1. Ag2ClI5Na4 (space group C2/m): HSE06 (remark: doubtful: it includes the strain energy of another functional's geometry) mixing energy relative to Na2AgCl3 and Na2AgI3 in the Immm structure 2.005 meV/atom